First-principles data

GFN1-xTB (tight binding) predicts that PbSi$_{11}$ in Cm has a volume of 23 Å³/atom. MACE-MPA-0 (machine-learned potential) predicts that Pb$_3$Si$_5$ in Pmm2 (-0.5% uniaxial strain along [100]) has a volume of 27 Å³/atom. rigid-ion Morse (force field) gives GeSi3O8 in P321 a volume of 18 Å³/atom. rigid-ion Morse (force field) predicts that GeTiO$_4$ in P312 (-0.5% biaxial strain in the (0001) plane) (remark: doubtful) has a volume of 22 Å³/atom.